Computed values

1. SnSi4CGe4 (P1): r²SCAN formation energy per atom 0.12 eV atom⁻¹
2. monoclinic Ti8C3N2 (C2/m): MS1 DOS within ~0.4 eV of EF 0.456 states/eV per atom
3. orthorhombic BiIO4 (Pca21), hydrogen at the oxygen position (site 2 of 4), 1 in every 16 substituted: r2SCAN+rVV10 ΔE_sub 3.34 eV
4. CdCaCs2I6, (10-10) surface slab, approx. thickness 7 Å, Cl instead of the outermost I: HISS EA 1.95 eV